According to DFT-HSE06, ZrV2SeS5 (space group No. 8) has a largest atomic spin magnetic moment of 1.292 μB.